At the r2SCAN+rVV10 level, NaRh2ZnAs [I4/mmm] shows a volume of 16 Å³ per atom.